{"formula": "Al₃Ni₂Ta", "sg": "#123", "case": "(110) surface plane, 6.1 Å slab", "xc": "HISS+SOC", "density of electronic states g(E) within roughly 0.2 eV on either side of the Fermi level [states/eV per atom]": 0.400}
{"formula": "Ni₅Pt₄", "sg": "#139", "case": "(100) surface plane, 15.6 Å slab", "xc": "HSE06", "remark": "doubtful: it includes the strain energy of another functional's geometry", "surface energy [J/m^2]": 1.3}
{"formula": "MnPS₃", "sg": "#12", "case": "Sn_Mn center, 1 of 6 replaced", "xc": "LDA", "total spin magnetic moment of the cell [μ_B]": 5, "maximum local spin moment [μ_B]": 4.118}
{"formula": "CuNb₂CS₂", "sg": "#156", "xc": "TM", "density of electronic states g(E) within roughly 0.4 eV on either side of the Fermi level [states/eV per atom]": 0.283}
{"formula": "BiAgPd₃Ni₃", "sg": "#38", "xc": "LDA", "density of electronic states g(E) within roughly 0.4 eV on either side of the Fermi level [states/eV per atom]": 1.153, "maximum local spin moment [μ_B]": 0.012}
{"formula": "Ga₈CuMg₂", "sg": "#65", "case": "Sn_Ga center (site 2 of 3), 1 of 24 replaced", "xc": "LDA", "density of electronic states g(E) within roughly 0.4 eV on either side of the Fermi level [states/eV per atom]": 0.363}
{"formula": "AgBi2S3F", "sg": "P21/m", "case": "(010) surface, 7.9 Å film", "xc": "r2SCAN+D4", "remark": "doubtful: it includes the strain energy of another functional's geometry", "surface energy [J/m^2]": 0.5}
{"formula": "PdCoGe", "sg": "P-62m", "case": "neutral Ge vacancy (next to 3 Co, 2 Ge and 6 Pd), 27-atom cell", "xc": "HSE06", "remark": "not the ground state; doubtful", "total spin magnetic moment of the cell [μ_B]": 16.35}
{"formula": "ZnMgSiGeP₄", "sg": "#82", "xc": "PET-OMat-S (machine-learned potential)", "Debye temperature (elastic) [K]": 433.2}
{"formula": "RhAsTe", "sg": "#198", "xc": "r2SCAN", "heat of formation [eV per atom]": -0.6}
{"formula": "NbW3Mo2", "sg": "Imma", "case": "(110) surface, 8.1 Å film", "xc": "HISS", "density of electronic states g(E) within roughly 0.2 eV on either side of the Fermi level [states/eV per atom]": 0.544}
{"formula": "MgTe", "sg": "#136", "case": "(100) surface plane, 7.8 Å slab", "experimental value": "bulk MgTe (phase not stated): band gap 3.6 eV", "xc": "PBEsol", "calculated electronic band gap [eV]": 2.7}